Within r²SCAN+rVV10, orthorhombic sulfur dichloride (SCl₂) (P2₁2₁2₁, #19) is found to have an E_hull of 61 meV/atom, a cohesive energy (E_coh) of 2.15 eV/atom and a ρ of 2.26 g/cc.

Sr2GeO4 (Pna21) was studied in r²SCAN, where its electron effective mass mn* (density of states) equals 0.42 mₑ, its effective density of states at the conduction band edge at 300 K equals 6.8e+18 per cm³, its energy separation between the two lowest conduction bands equals 0.70 eV, its hole effective mass mp* equals 8.3 mₑ, its density of states effective mass of holes equals 12 mₑ and its effective density of states at the valence band edge at 300 K equals 1.1e+21 per cm³.

Within r²SCAN+rVV10, rhombohedral La₇AgBr₁₂ (R3̄, #148) is found to have a computed band gap Eg of 0.00 eV.

tetragonal Ag₂HfSn (P4/mmm, #123) was studied in r²SCAN, where its computed band gap Eg equals 0.00 eV.